Simulation summary

Be2SnGeAs4 in I-4 | r2SCAN | length of lattice vector a: 5.512 Å | lattice parameter c: 11.09 Å | mass per unit volume: 5.019 g/cc | ⟨d_NN⟩: 2.330 Å
W3Se2Te4 in P-6m2 | r²SCAN+rVV10 | length of lattice vector a: 3.457 Å | lattice parameter c: 21.56 Å | mass per unit volume: 9.078 g/cc | ⟨d_NN⟩: 2.664 Å
ZrNbSi2Bi2 in P4mm, -1.2% axial strain in the [001] direction | r2SCAN | length of lattice vector a: 3.783 Å | lattice parameter c: 8.575 Å | mass per unit volume: 8.909 g/cc | ⟨d_NN⟩: 2.795 Å | shortest Si–neighbor distance in the first coordination shell: 2.675 Å | maximum first-shell bond length around silicon: 2.802 Å
Fe4PtNi in Cmmm | PBEsol | length of lattice vector a: 3.553 Å | length of lattice vector b: 11.23 Å | lattice parameter c: 3.568 Å | mass per unit volume: 11.13 g/cc | ⟨d_NN⟩: 2.517 Å | shortest Ni–neighbor distance in the first coordination shell: 2.517 Å
CaCrF5 in Immm | r2SCAN | length of lattice vector a: 3.829 Å | length of lattice vector b: 6.509 Å | lattice parameter c: 8.157 Å | mass per unit volume: 3.055 g/cc | ⟨d_NN⟩: 1.943 Å
GeIBr2 in C2/m | HSE06+D3 | length of lattice vector a: 7.240 Å | length of lattice vector b: 12.04 Å | lattice parameter c: 8.202 Å | mass per unit volume: 3.545 g/cc | ⟨d_NN⟩: 2.345 Å | conventional unit-cell parameter β: 109.6 °
BaZrSn2O6 in P4mm | PBEsol | length of lattice vector a: 4.126 Å | lattice parameter c: 8.325 Å | mass per unit volume: 6.585 g/cc | ⟨d_NN⟩: 2.160 Å
AlNbO4 (aluminum niobate) in P2_12_12, -0.5% isotropic strain within the (100) plane | PBEsol | length of lattice vector a: 4.516 Å | length of lattice vector b: 4.912 Å | lattice parameter c: 5.460 Å | mass per unit volume: 5.043 g/cc | ⟨d_NN⟩: 1.914 Å | shortest Al–neighbor distance in the first coordination shell: 1.869 Å